Calculated properties

Al₃GaO₆ [R3̄], Oᵢ by r2SCAN with HSE06 band edges (remark: further charges may be stable) -> full width at half maximum of the emission band at room temperature for hole capture at charge -2 0.83 eV
Ag₂GeHgS₂Te₂ [C2], V_Ge, under the most favorable growth conditions for the defect by r2SCAN+rVV10 with HSE06 band edges -> ΔHf (EF = E_VBM + Eg/2) 1.65 eV
Li₃NaO₄Si [I4₁/a], Fe_Li, Wyckoff position 16f (0.0, 0.39, 0.32) by r2SCAN with HSE06 band edges -> emission linewidth at room temperature for electron capture by the +2 charge state 0.79 eV
As₂BaCo₂O₈ [R3̄], (0001) face, top layer half a layer of Ba, then O by r2SCAN+U -> perpendicular relaxation of the outermost barium atoms away from the slab's central plane -0.46 Å
ThCr2Si2-type As₂BaRh₂ [I4/mmm], (101) face, top layer As, then Rh by DFT-r2SCAN -> E_surf 0.84 J m⁻²
Cd₂SSe [P3m1], Sᵢ by DFT-HSE06 -> (+/0) donor level above the valence band 0.24 eV, (+/0) donor level below the conduction band 1.49 eV
Ag₂F₇FeZn weberite, (101) face, top layer 2 F, then F, from the bulk band edges by DFT-HSE06 -> IP 7.49 eV
AgCaO₂ [Cmme], (010) face, top layer AgO, then CaO by DFT-r2SCAN -> work function 5.64 eV
Ga₂Mg₂S₄Se [P3̄m1], V_Se by r2SCAN+rVV10 with HSE06 band edges (remark: further charges may be stable) -> (2+/+) double donor level above the valence band 1.20 eV, (2+/+) double donor level below the conduction band 0.14 eV, (+/0) donor level above the valence band 1.31 eV, (+/0) donor level below the conduction band 0.03 eV
cubic Dy₂O₃, Dyᵢ, under the most favorable growth conditions for the defect by r2SCAN with HSE06 band edges -> E_f(q = +3, EF = E_VBM) -8.55 eV, E_f(q = +2, EF = E_VBM) -4.64 eV, E_f(q = +1, EF = E_VBM) -0.07 eV, E_f(q = 0, EF = E_VBM) 4.57 eV, E_f(q = -1, EF = E_VBM) 9.72 eV
AgInSSe [Cc], N_Se, under the most favorable growth conditions for the defect by r2SCAN+rVV10 with HSE06 band edges -> E_f(q = +1, EF = E_VBM) 4.49 eV, E_f(q = 0, EF = E_VBM) 3.71 eV, E_f(q = -1, EF = E_VBM) 4.19 eV
AlH₆K₂Li [R3̄m], (0001) face, top layer half a layer of Li, then KH₃, from the bulk band edges by DFT-HSE06 -> IP 3.20 eV
F₄Zr [P2₁/c], Hᵢ by r2SCAN with HSE06 band edges -> number of unpaired electrons per defect of charge +1 0.00, number of unpaired electrons per defect of charge 0 1, number of unpaired electrons per defect of charge -1 0.00
zircon-type HfO₄Si, O-vacancy-assisted migration of O-site N, +1 charge state by RPA+ on HSE06's orbitals (remark: In r2SCAN a form with the empty site further from the guest, or the host further rearranged, lies up to 0.4 eV below the lowest compact form; this method missed its lab check) -> energy barrier to migration along [1 0 0] 2.26 eV
Ni₃S₈Ta₂ [Pbam], Mn_Ni, at (x, y, z) = (0.15, 0.27, 0), Wyckoff 4g by DFT-HSE06 -> (+/0) donor level above the valence band 0.46 eV, (+/0) donor level below the conduction band 0.63 eV
AsEuNaS₄ [Ama2], (110) face, top layer S, then S and S by DFT-r2SCAN -> perpendicular relaxation of the outermost sulfur atoms away from the slab's central plane -0.01 Å
luzonite-type Ga₃InP₄, V_In by DFT-HSE06 (remark: further charges may be stable) -> (3+/+) transition level above the valence band 0.65 eV, (3+/+) transition level below the conduction band 1.39 eV, (+/2-) transition level above the valence band 1.01 eV, (+/2-) transition level below the conduction band 1.04 eV, (2-/3-) triple acceptor level above the valence band 1.10 eV, (2-/3-) triple acceptor level below the conduction band 0.95 eV
CoNi3 [R-3m], (10-11) surface, ending in half a plane of Ni over Ni and Co by DFT-r2SCAN -> average surface stress (fxx + fyy)/2 (positive in tension) 1.9 N/m
N₂OSi₂ [Cmc2₁], N_O–V_O center by DFT-HSE06 -> (2+/+) double donor level above the valence band 0.84 eV, (2+/+) double donor level below the conduction band 5.76 eV, (+/0) donor level above the valence band 1.87 eV, (+/0) donor level below the conduction band 4.74 eV, (0/-) acceptor level above the valence band 2.10 eV, (0/-) acceptor level below the conduction band 4.51 eV
α-quartz SiO2 [P3221], vacancy of O next to a vacancy of Si by DFT-r2SCAN (remark: v_O–v_Si(-4) may not be converged; v_Si(-4) may not be converged) -> pairing energy (V_O⁰ + V_Si⁴⁻ ⇌ (V_O-V_Si)⁴⁻, energy released on pairing) 1.06 eV
monoclinic O₃SiZn pyroxene, neutral V_Zn, in the zinc-rich limit, 4e position at fractional coordinates 0, 0.77, 0.25 by DFT-r2SCAN -> unrelaxed E_form 7.28 eV, change in total magnetic moment 2 μB
CaTiO3 [Cmcm], (001) surface, ending in O over Ti2O2, from the bulk band edges by DFT-r2SCAN -> IP 6.63 eV
tetragonal rutile O₂Sn, B_Sn by DD-RSH-CAM -> 0–0 transition energy for electron capture starting from charge state 0 1.40 eV, structural relaxation energy after a defect of charge 0 captures an electron 1.35 eV, average vibrational quantum for electron capture by a centre of charge 0 62 meV, HR factor S, lower limit (e⁻ capture, charge state 0) 21.8, classical barrier for electron capture by multiphonon emission at a center of charge 0 0.00 eV
CaSn₀.₆₂₅Zr₀.₃₇₅O₃ [Pnma], substitutionally disordered alloy by DFT-r2SCAN -> average Sn–O nearest-neighbor distance 2.07 Å, average Zr–O nearest-neighbor distance 2.09 Å
NTi₆ [P3̄1m], (21̄1̄1) face, top layer 3 Ti, then N by DFT-r2SCAN -> work function 3.92 eV
CaGa₂Se₄ [Fddd], F_Se, 32h position, fractional coordinates 0.0, 0.09, 0.25, optimal growth conditions for forming this defect by r2SCAN with HSE06 band edges -> E_f(q = +1, EF = E_VBM) 0.31 eV, E_f(q = 0, EF = E_VBM) 2.30 eV, E_f(q = -1, EF = E_VBM) 4.05 eV
Nb₂O₈ZnZr [P2], F_O, at (0.28, 0.8, 0.81) on a 2e lattice site by r2SCAN with HSE06 band edges -> ZPL for capture of a valence-band hole (initial charge state 0) 4.15 eV, reorganisation energy λ for hole capture by a centre of charge 0 0.99 eV, mean phonon energy ħω for hole capture at q = 0 69 meV, lower-bound estimate of the Huang–Rhys parameter S for hole trapping in charge state 0 14.5, classical hole capture barrier (q = 0) 2.52 eV, photoluminescence peak energy for radiative recombination of a valence-band hole with the defect in charge state 0 3.16 eV
skutterudite IrP3 [Im-3], As on P's site, in the growth that favours it most by r2SCAN with HSE06 band edges -> E_f(q = 0, EF = E_VBM) 0.19 eV, E_f(q = -2, EF = E_VBM) 2.12 eV
m-HfO₂, In_Hf–Si_Hf center by DFT-HSE06 (remark: the host may rearrange around In_Hf–Si_Hf(+1); the host may rearrange around In_Hf–Si_Hf(+2)) -> (2+/+) double donor level above the valence band 0.21 eV, (2+/+) double donor level below the conduction band 5.48 eV
AlClO [Pmmn], (001) face, top layer Cl, then Al by r2SCAN+rVV10 -> E_cleav 15.6 meV/Å^2, average surface stress (fxx + fyy)/2 (positive in tension) 0.0 N/m
Bi₈Se₇ [P3̄m1], (0001) face, top layer Se, then Bi, Se, Bi, Se, Bi, Bi, Se, Bi, Se, Bi, Se, Bi, Bi, Se, Bi, Se, Bi, Se, Se, Bi, Se, Bi, Se, Bi, Bi, Se, Bi, Se, Bi, Se, Bi, Bi, Se, Bi, Se, Bi, Se and Bi by r2SCAN+rVV10 -> work function 4.96 eV
Se₉V₂ [C2/c], (010) face, top layer 3 Se, then 2 Se by r2SCAN+rVV10 -> perpendicular relaxation of the outermost selenium atoms away from the slab's central plane 0.01 Å